Sc6Bi3Sb2Te (C2/m)
functional: r2SCAN+rVV10
average Bader charge of Sc: 1.56 e
average Bader charge of Bi: -1.54 e
average Bader charge of Sb: -1.67 e
average Bader charge of Te: -1.39 e

Sc2IrPt3Si4 (P-4m2)
functional: DFT (r2SCAN)
average Bader charge of Sc: 1.68 e
average Bader charge of Ir: -1.48 e
average Bader charge of Pt: -2.17 e
average Bader charge of Si: 1.16 e

Ca2Pd2Si (Fdd2)
functional: DFT (r2SCAN)
average Bader charge of Ca: 1.37 e
average Bader charge of Pd: -1.21 e
average Bader charge of Si: -0.32 e

Na5LuMo4O16 (I41/a)
functional: DFT (r2SCAN)
average Bader charge of Na: 0.90 e
average Bader charge of Lu: 2.31 e
average Bader charge of Mo: 2.74 e
average Bader charge of O: -1.11 e

mozartite CaMnSiO4(OH)
functional: r2SCAN+U
average Bader charge of Ca: 1.64 e
average Bader charge of Mn: 1.86 e
average Bader charge of H: 0.67 e
average Bader charge of Si: 3.31 e
average Bader charge of O: -1.49 e

CaPdTeO6 (P-31c)
functional: DFT (r2SCAN)
average Bader charge of Ca: 1.68 e
average Bader charge of Pd: 1.53 e
average Bader charge of Te: 3.39 e
average Bader charge of O: -1.10 e

CsHg2AlS4 (I222)
functional: r2SCAN+rVV10
average Bader charge of Cs: 0.81 e
average Bader charge of Hg: 0.52 e
average Bader charge of Al: 2.34 e
average Bader charge of S: -1.05 e

Fr2CuInCl6 (Fm-3m)
functional: r2SCAN+rVV10
average Bader charge of Fr: 0.88 e
average Bader charge of Cu: 0.78 e
average Bader charge of In: 1.66 e
average Bader charge of Cl: -0.70 e

BaNi3Zn2 (P6/mmm)
functional: DFT (r2SCAN)
average Bader charge of Ba: 1.13 e
average Bader charge of Ni: -0.37 e
average Bader charge of Zn: -0.01 e

FrMnF3 (R-3m)
functional: r2SCAN+U
average Bader charge of Fr: 0.94 e
average Bader charge of Mn: 1.62 e
average Bader charge of F: -0.85 e

Ba(SCN)Cl (P21/m)
functional: DFT (r2SCAN)
average Bader charge of Ba: 1.63 e
average Bader charge of C: 0.55 e
average Bader charge of N: -1.46 e
average Bader charge of S: 0.09 e
average Bader charge of Cl: -0.81 e

SrMg2Au4Al (R-3m)
functional: DFT (r2SCAN)
average Bader charge of Sr: 1.43 e
average Bader charge of Mg: 1.59 e
average Bader charge of Au: -1.59 e
average Bader charge of Al: 1.76 e

HfNiPtCu (I-4m2)
functional: DFT (r2SCAN)
average Bader charge of Hf: 1.77 e
average Bader charge of Ni: -0.29 e
average Bader charge of Pt: -1.31 e
average Bader charge of Cu: -0.16 e

Rb3TeSe2 (P-62m)
functional: r2SCAN+rVV10
average Bader charge of Rb: 0.79 e
average Bader charge of Te: -0.78 e
average Bader charge of Se: -0.80 e

Y5Se6 (C2/m)
functional: r2SCAN+rVV10
average Bader charge of Y: 1.79 e
average Bader charge of Se: -1.49 e

C14H18N4O2 (P-1)
functional: r2SCAN+rVV10
average Bader charge of C: 0.27 e
average Bader charge of H: 0.04 e
average Bader charge of O: -0.51 e
average Bader charge of N: -0.84 e

SrThN2 (R-3m)
functional: DFT (r2SCAN)
average Bader charge of Sr: 1.44 e
average Bader charge of Th: 2.34 e
average Bader charge of N: -1.89 e

Fr2LiH3 (Cmcm)
functional: r2SCAN+rVV10
average Bader charge of Fr: 0.75 e
average Bader charge of Li: 0.87 e
average Bader charge of H: -0.79 e

CaY2Pd9 (P4/mmm)
functional: DFT (r2SCAN)
average Bader charge of Ca: 1.33 e
average Bader charge of Y: 1.74 e
average Bader charge of Pd: -0.53 e

CaSiP2 (C2/c)
functional: DFT (r2SCAN)
average Bader charge of Ca: 1.48 e
average Bader charge of Si: 2.11 e
average Bader charge of P: -1.79 e

Sr4La2Bi3O2 (I4/mmm)
functional: r2SCAN+rVV10
average Bader charge of Sr: 1.39 e
average Bader charge of La: 1.60 e
average Bader charge of Bi: -1.93 e
average Bader charge of O: -1.48 e

Ni8PdS8 (Fm-3m)
functional: DFT (r2SCAN)
average Bader charge of Ni: 0.52 e
average Bader charge of Pd: 0.41 e
average Bader charge of S: -0.57 e

Ta3RhPt2 (P4/mmm)
functional: DFT (r2SCAN)
average Bader charge of Ta: 1.13 e
average Bader charge of Rh: -1.06 e
average Bader charge of Pt: -1.16 e

K2CaMgP2 (Ibam)
functional: r2SCAN+rVV10
average Bader charge of K: 0.75 e
average Bader charge of Ca: 1.35 e
average Bader charge of Mg: 1.58 e
average Bader charge of P: -2.22 e